Calculations on Lu2Ni2GeSi [P-6m2, No. 187] (fixed La2Ni2GeSi cell) with HSE06 yield a calculated energy band gap of 0.00 eV.